Simulation summary

| Crystal | Symmetry | Method | Result |
|---|---|---|---|
| Ga2Pd9Sb | P4/mmm | r2SCAN | Sb 5s orbital occupancy per atom 1.6; DOS-weighted average of E − E_F over occupied Sb 5s states -9.69 eV; Sb 5p orbital occupancy per atom 3.0; DOS-weighted average of E − E_F over occupied Sb 5p states -4.87 eV |
| Cu3La2Ge5 | Ibam | r2SCAN | La 5d orbital occupancy per atom 2.2; DOS-weighted average of E − E_F over occupied La 5d states -3.27 eV; La 4f orbital occupancy per atom 0.2; DOS-weighted average of E − E_F over occupied La 4f states -1.82 eV; Cu 3d orbital occupancy per atom 9.7; DOS-weighted average of E − E_F over occupied Cu 3d states -3.80 eV |
| C8H18O4S4 | C2/c | r²SCAN+rVV10 | C 2p orbital occupancy per atom 3.2; occupied C 2p band center relative to the valence band maximum -4.00 eV; H 1s orbital occupancy per atom 0.8; occupied H 1s band center relative to the valence band maximum -5.05 eV; O 2p orbital occupancy per atom 4.8; occupied O 2p band center relative to the valence band maximum -3.12 eV |
| Sr2ScNbO6 | P21/c | r2SCAN | Sc 3d orbital occupancy per atom 1.2; occupied Sc 3d band center relative to the valence band maximum -2.34 eV; Nb 4d orbital occupancy per atom 2.5; occupied Nb 4d band center relative to the valence band maximum -3.34 eV; O 2p orbital occupancy per atom 5.1; occupied O 2p band center relative to the valence band maximum -1.74 eV |
| Ga5IrY3 | P-62m | r2SCAN | Y 4d orbital occupancy per atom 2.0; DOS-weighted average of E − E_F over occupied Y 4d states -2.24 eV; Ir 5d orbital occupancy per atom 8.0; DOS-weighted average of E − E_F over occupied Ir 5d states -2.52 eV; Ga 4s orbital occupancy per atom 1.0; DOS-weighted average of E − E_F over occupied Ga 4s states -6.58 eV |
| Pa4TlLi3S12 | Im-3 | r2SCAN | Tl 6s orbital occupancy per atom 1.9; occupied Tl 6s band center relative to the valence band maximum -3.12 eV; Tl 6p orbital occupancy per atom 0.7; Pa 6d orbital occupancy per atom 2.7; Pa 5f orbital occupancy per atom 1.7; occupied Pa 5f band center relative to the valence band maximum -1.04 eV |
| C14H9BrN4O | C2/m | r²SCAN+rVV10 | N 2p orbital occupancy per atom 3.3; occupied N 2p band center relative to the valence band maximum -4.22 eV; Br 4p orbital occupancy per atom 5.0; occupied Br 4p band center relative to the valence band maximum -2.41 eV |
| (NH3OH)2SiF6·2H2O | C2/c | r²SCAN+rVV10 | N 2p orbital occupancy per atom 3.6; occupied N 2p band center relative to the valence band maximum -6.68 eV; H 1s orbital occupancy per atom 0.4; occupied H 1s band center relative to the valence band maximum -6.34 eV; Si 3p orbital occupancy per atom 0.6; occupied Si 3p band center relative to the valence band maximum -4.79 eV |
| Mn3K2I8 | C2/m | r²SCAN+U+rVV10 | K 3p orbital occupancy per atom 6.0; occupied K 3p band center relative to the valence band maximum -13.13 eV; Mn 3d orbital occupancy per atom 5.3; occupied Mn 3d band center relative to the valence band maximum -3.80 eV; I 5p orbital occupancy per atom 5.6; occupied I 5p band center relative to the valence band maximum -1.63 eV |
| Ba4NaB3N6 | Im-3m | r2SCAN | Ba 5p orbital occupancy per atom 6.0; occupied Ba 5p band center relative to the valence band maximum -11.92 eV; B 2p orbital occupancy per atom 1.6; occupied B 2p band center relative to the valence band maximum -2.92 eV; N 2p orbital occupancy per atom 4.5; occupied N 2p band center relative to the valence band maximum -2.17 eV |
| NiLaO3 | Pnma | r²SCAN+U | O 2p orbital occupancy per atom 4.9; DOS-weighted average of E − E_F over occupied O 2p states -2.88 eV |
| C15H15O2RuS | P-1 | r²SCAN+rVV10 | O 2p orbital occupancy per atom 4.5; occupied O 2p band center relative to the valence band maximum -6.20 eV; S 3p orbital occupancy per atom 3.8; occupied S 3p band center relative to the valence band maximum -4.15 eV |
| Pt3Pd2Sb2 | C2/m | r2SCAN | Sb 5p orbital occupancy per atom 3.1; DOS-weighted average of E − E_F over occupied Sb 5p states -4.80 eV |
| MnPb5Sb2O11 | Cmcm | r²SCAN+U | Pb 6s orbital occupancy per atom 1.8; occupied Pb 6s band center relative to the valence band maximum -6.13 eV; Pb 6p orbital occupancy per atom 1.1; occupied Pb 6p band center relative to the valence band maximum -3.39 eV; Mn 3d orbital occupancy per atom 5.2; occupied Mn 3d band center relative to the valence band maximum -2.20 eV |
| SnRhNiMn | F-43m | r2SCAN | Sn 5s orbital occupancy per atom 1.4; DOS-weighted average of E − E_F over occupied Sn 5s states -8.95 eV; Sn 5p orbital occupancy per atom 3.1; DOS-weighted average of E − E_F over occupied Sn 5p states -4.39 eV |
| MoW2Te2Se4 | P3m1 | r²SCAN+rVV10 | Te 5p orbital occupancy per atom 4.1; occupied Te 5p band center relative to the valence band maximum -3.33 eV; Se 4p orbital occupancy per atom 4.2; occupied Se 4p band center relative to the valence band maximum -3.89 eV |
| BiInAu4 | Cmcm | r2SCAN | Au 5d orbital occupancy per atom 9.7; DOS-weighted average of E − E_F over occupied Au 5d states -4.52 eV; In 5s orbital occupancy per atom 1.4; DOS-weighted average of E − E_F over occupied In 5s states -5.41 eV; In 5p orbital occupancy per atom 2.1; DOS-weighted average of E − E_F over occupied In 5p states -3.67 eV |
| AlNiMg14O16 | Pmmm | r²SCAN+U | Ni 3d orbital occupancy per atom 8.9; occupied Ni 3d band center relative to the valence band maximum -1.59 eV; Al 3p orbital occupancy per atom 0.7; occupied Al 3p band center relative to the valence band maximum -7.41 eV; O 2p orbital occupancy per atom 5.5; occupied O 2p band center relative to the valence band maximum -5.63 eV |
| SnFe3Ge | R-3m | r2SCAN | Fe 3d orbital occupancy per atom 6.8; DOS-weighted average of E − E_F over occupied Fe 3d states -2.72 eV; Sn 5s orbital occupancy per atom 1.4; DOS-weighted average of E − E_F over occupied Sn 5s states -8.06 eV; Sn 5p orbital occupancy per atom 2.9; DOS-weighted average of E − E_F over occupied Sn 5p states -3.76 eV |
| AlMnLa2S6 | P21/c | r2SCAN | S 3p orbital occupancy per atom 4.7; occupied S 3p band center relative to the valence band maximum -2.27 eV |
| Ta2Zn4O9 | P-3c1 | r2SCAN | Zn 3d orbital occupancy per atom 9.9; occupied Zn 3d band center relative to the valence band maximum -4.36 eV; Ta 5d orbital occupancy per atom 2.4; occupied Ta 5d band center relative to the valence band maximum -3.98 eV; O 2p orbital occupancy per atom 5.1; occupied O 2p band center relative to the valence band maximum -2.79 eV |
| FeP4 | P21/c | r2SCAN | Fe 3d orbital occupancy per atom 7.1; occupied Fe 3d band center relative to the valence band maximum -1.48 eV; P 3p orbital occupancy per atom 3.4; occupied P 3p band center relative to the valence band maximum -4.65 eV |
| BaBr2·2H2O | C2/c | r2SCAN | Ba 5p orbital occupancy per atom 6.0; occupied Ba 5p band center relative to the valence band maximum -10.94 eV; O 2p orbital occupancy per atom 5.1; occupied O 2p band center relative to the valence band maximum -4.50 eV; H 1s orbital occupancy per atom 0.4; occupied H 1s band center relative to the valence band maximum -7.12 eV |
| W2FeB2 | Immm | r2SCAN | W 5d orbital occupancy per atom 4.9; DOS-weighted average of E − E_F over occupied W 5d states -3.83 eV; Fe 3d orbital occupancy per atom 6.8; DOS-weighted average of E − E_F over occupied Fe 3d states -2.77 eV; B 2p orbital occupancy per atom 2.6; DOS-weighted average of E − E_F over occupied B 2p states -5.25 eV |